crystal; case; method; remark; result
reaction Rh(cod)(Cp)* → Rh(cod)* + (Cp)* on Rh(111) precovered with 3.8 NH per nm²; 1.57 nm² cell, cod: 1,5-cyclooctadiene; r2SCAN+rVV10//rev-vdW-DF2; "the same calculation in rev-vdW-DF2 missed its lab check on clean surfaces' barriers; only an estimate, as no saddle converged; the slab's lower magnetic state isn't used"; E_a from the adsorbed reactant 0.74 eV
elementary step Al(CH3)3Br* + * → Al(CH3)3* + Br* on Mo(110); -; r2SCAN+rVV10//rev-vdW-DF2; "the same calculation in rev-vdW-DF2 missed its lab check; an adsorbate has partly split; a pose with a barely broken bond is lower; the path may rise further; only an estimate, as no saddle converged; further bonds break past the saddle"; E_a from the adsorbed reactant 0.00 eV
SiH2CH2CHCH2* -> SiHCH2CHCH2* + H* on PtSi(011) with Si termination, in the b < a < c setting; -; optB88-vdW//rev-vdW-DF2; the same calculation in rev-vdW-DF2 missed its lab check; E_a from the adsorbed reactant 0.37 eV
surface reaction CH2NH(ads) → CH2N(ads) + H(ads) on the Mo/N-terminated (001) plane of β-Mo2N; -; rev-vdW-DF2; this method missed its lab check; "E_a from the adsorbed reactant 1.23 eV; transition-state level on the energy profile, with the gas-phase reactant as zero -1.30 eV"
the reaction CH3C(CH2)CH2* → tmm* + H* on Al-terminated θ-CuAl2(001); tmm: trimethylenemethane; optB88-vdW//rev-vdW-DF2; the same calculation in rev-vdW-DF2 missed its lab check; E_a from the adsorbed reactant 1.03 eV
elementary step Ru(CO)2* → Ru(CO)* + CO* on Ru(0001) at an O precoverage of 11.8 nm⁻²; cell cross-section 1.02 nm^2; optB88-vdW//rev-vdW-DF2; "the same calculation in rev-vdW-DF2 missed its lab check on clean surfaces' barriers; the barrier may be too high, as the path starts above the reactants' lowest state; the saddle has no imaginary mode on a rigid slab; the barrier may be too low, as DFT didn't follow the whole path"; "E_a from the adsorbed reactant 0.88 eV; reverse activation energy relative to the separately adsorbed products 1.04 eV; transition-state energy relative to that on the clean surface, both referenced to the gas phase 1.69 eV"
decomposition of adsorbed Ir(CH2CHCH2)3 to adsorbed Ir(CH2CHCH2)2 and adsorbed CH2CHCH2 on the Ir(111) surface; -; r2SCAN+rVV10//rev-vdW-DF2; "the same calculation in rev-vdW-DF2 missed its lab check; only an estimate, as no saddle converged"; "E_a from the adsorbed reactant 0.01 eV; transition-state level on the energy profile, with the gas-phase reactant as zero -1.70 eV"
dissociation of adsorbed Ti(NH)I2 into adsorbed TiNI2 and H on the N/Ti-terminated TiN(100) surface; -; optB88-vdW//rev-vdW-DF2; the same calculation in rev-vdW-DF2 missed its lab check; E_a from the adsorbed reactant 1.29 eV
Al(CH3CH(CH2)CH3)3I* → Al(CH3CH(CH2)CH3)3* + I* on the Al-terminated Al3Ta(110) surface; -; optB88-vdW//rev-vdW-DF2; "the same calculation in rev-vdW-DF2 missed its lab check; only an estimate, as no saddle converged"; E_a from the adsorbed reactant 0.38 eV
elementary step CH2C* + * → CHC* + H* on NiSi2(111) with Si termination; -; r2SCAN+rVV10//rev-vdW-DF2; the same calculation in rev-vdW-DF2 missed its lab check; E_a from the adsorbed reactant 1.44 eV
dissociation of adsorbed SiH3F into adsorbed SiH3 and adsorbed F on the Ru/Si-terminated (110) surface of CsCl-type RuSi; -; rev-vdW-DF2; "this method missed its lab check; it probably has a faster way to split"; "E_a from the adsorbed reactant 1.03 eV; transition-state level on the energy profile, with the gas-phase reactant as zero -0.64 eV"
SiIN(CH3)2(a) → N(CH3)2(a) + SiI(a) at the Si-terminated Mo3Si(110) surface; -; optB88-vdW//rev-vdW-DF2; the same calculation in rev-vdW-DF2 missed its lab check; E_a from the adsorbed reactant 0.75 eV
elementary step CH3N(CH)CH3* + * → CH3N(C)CH3* + H* on W(110); -; r2SCAN+rVV10//rev-vdW-DF2; the same calculation in rev-vdW-DF2 missed its lab check; E_a from the adsorbed reactant 0.40 eV
reaction Ti(N(CH3)2)* → Ti(CH3NCH2)* + H* on Si-terminated C49-TiSi2(021) (axes a < c < b); -; optB88-vdW//rev-vdW-DF2; "the same calculation in rev-vdW-DF2 missed its lab check; the barrier may be too low, as DFT didn't follow the whole path"; E_a from the adsorbed reactant 1.05 eV
SiH3CH2CHCH2* -> SiH2CH2CHCH2* + H* on IrSi(011) with Si termination, in the b < a < c setting; -; r2SCAN+rVV10//rev-vdW-DF2; "the same calculation in rev-vdW-DF2 missed its lab check; a pose with a barely broken bond is lower; it probably has a faster way to split"; E_a from the adsorbed reactant 0.21 eV
SiICH2CHCH2* decomposition to CH2CHCH2* + SiI* on an Ni-terminated δ-Ni2Si(100) slab with axes labelled so that b < a < c; -; rev-vdW-DF2; "this method missed its lab check; the saddle has no imaginary mode on a rigid slab; an earlier saddle may be higher"; E_a from the adsorbed reactant 0.70 eV
decomposition of adsorbed Pt(CH3)3 to adsorbed Pt(CH3)2 and adsorbed CH3 on the Pt(111) surface; -; optB88-vdW//rev-vdW-DF2; the same calculation in rev-vdW-DF2 missed its lab check; E_a from the adsorbed reactant 0.71 eV
the reaction Al(N(CH3)2)2(Cp)* → Al(N(CH3)2)(Cp)* + N(CH3)2* on Al/Rh-terminated RhAl(110); -; RPBE//rev-vdW-DF2; -; "E_a from the adsorbed reactant 0.28 eV; transition-state level on the energy profile, with the gas-phase reactant as zero -0.01 eV"
the reaction C2H4* → CH2CH* + H* on N-terminated ε-TaN(10-11); -; rev-vdW-DF2; this method missed its lab check; "E_a from the adsorbed reactant 0.74 eV; transition-state level on the energy profile, with the gas-phase reactant as zero -1.32 eV"
the reaction CH2NCH* → CH2N* + CH* on Si-terminated tetragonal WSi2(112); -; optB88-vdW//rev-vdW-DF2; "the same calculation in rev-vdW-DF2 missed its lab check; the barrier may be too low, as DFT didn't follow the whole path"; E_a from the adsorbed reactant 1.47 eV
dissociation of adsorbed SiH2Cl2 into adsorbed SiHCl2 and H on Co/Si-terminated CoSi(100) with 8.5 preadsorbed Cl atoms per nm²; cell cross-section 1.17 nm^2; r2SCAN+rVV10//rev-vdW-DF2; "the same calculation in rev-vdW-DF2 missed its lab check on clean surfaces' barriers; the surface itself rearranges; it may split as it lands; the energy of spin polarization is rev-vdW-DF2's; getting through the layer probably has a higher barrier; the slab's lower magnetic state isn't used; the top lies below the separated reactants or products"; E_a from the adsorbed reactant 0.81 eV
reaction Al(CH3)3* → Al(CH3)2* + CH3* on Al/Ni-terminated NiAl(110) precovered with 4.3 CO per nm²; cell cross-section 0.94 nm^2; RPBE//rev-vdW-DF2; the reactant is unbound in this method, so this means little; E_a from the adsorbed reactant 0.18 eV
reaction Al(MeCp)* → Al* + (MeCp)* on Al/Sc-terminated Al3Sc(111); -; optB88-vdW//rev-vdW-DF2; "the same calculation in rev-vdW-DF2 missed its lab check; DFT didn't follow the whole path"; "E_a from the adsorbed reactant 0.31 eV; transition-state level on the energy profile, with the gas-phase reactant as zero -1.50 eV"
reaction ZrI2* → ZrI* + I* on Si-terminated ZrSi2(021) (axes c < a < b); -; optB88-vdW//rev-vdW-DF2; the same calculation in rev-vdW-DF2 missed its lab check; E_a from the adsorbed reactant 0.58 eV